Tb3Ir2Ge3 (space group Cmcm), 193Ir Mössbauer spectrum
functional: DFT (r2SCAN)
iridium isomer shift referenced to metallic iridium: 0.52 mm/s

Li2CuSn (space group F-43m)
functional: DFT (r2SCAN)
elastic stiffness constant C11: 81.9 GPa
elastic stiffness constant C12: 46.0 GPa
elastic stiffness constant C44: 58.7 GPa

YMgFe4 (space group F-43m)
functional: DFT (r2SCAN)
reflectance at 450 nm: 53 %
reflectance at 550 nm: 55 %
reflectance at 633 nm: 57 %
reflectance at 650 nm: 57 %

ferric molybdate (space group P-1)
functional: r2SCAN+U
bulk modulus B0: 51 GPa

Am5As2O10Cl (space group C2/m)
functional: DFT (r2SCAN)
ΔHf: -2.72 eV atom⁻¹

Ti6PtGa5 (space group Immm)
functional: DFT (r2SCAN)
bulk modulus B0: 134 GPa

Li2Cu2UTe4 (space group C2/m)
functional: r2SCAN+rVV10
avg. Bader vol. (Li): 4.3 Å³
avg. Bader vol. (Cu): 15.3 Å³
avg. Bader vol. (U): 22.0 Å³
avg. Bader vol. (Te): 41.7 Å³

YAsTe (space group Pnma)
functional: r2SCAN+rVV10
occupied Te 5s band centre relative to the VBM: -11.25 eV
number of 5p electrons per tellurium atom in filled states: 4.5
occupied Te 5p band centre relative to the VBM: -2.79 eV